Calculated properties

[PBEsol+D3] HgZn7S6Se2 [P3m1], neutral Zn vacancy (site 6 of 7), 48-atom cell, from the pure elements (remark: doubtful: it includes the strain energy of another functional's geometry): ΔEf = 3.73 eV
[DFT-r2SCAN] cadmium manganese bromide CdMn2Br6, neutral Br-site vacancy in a sheet, 36-atom cell, from the pure elements (remark: doubtful: it includes the strain energy of another functional's geometry): ΔEf = 3.92 eV
[SevenNet-l3i5 (machine-learned potential)] barium lead fluoride BaPbF6 [R-3m], neutral H at an interstitial site, 24-atom cell, from the pure elements: ΔEf = -0.56 eV
[DFT-PBEsol] tantalum palladium carbide Ta2PdC [R-3m], neutral Pd-site vacancy, 28-atom cell, from the pure elements: ΔEf = 2.76 eV